First-principles data

With LDA, we obtain for Sr2PdZn (space group R3m) a DOS near E_F (about ±0.2 eV) of 0.609 states/eV per atom and an average v_F of 4.694 10⁵ m/s.

Calculations on Ag2 Al4 Cu1 Rh1 (space group P3m1) with MS2 yield a DOS near E_F (about ±0.2 eV) of 0.244 states/eV per atom.

Calculations on C1 Hf1 N2 Nb3 (space group Imm2) with HSE03+SOC yield a DOS near E_F (about ±0.2 eV) of 0.389 states/eV per atom.

With HSEsol, we obtain for Pt3 S1 Se4 Te1 (space group P3m1) a DOS near E_F (about ±0.2 eV) of 0.129 states/eV per atom.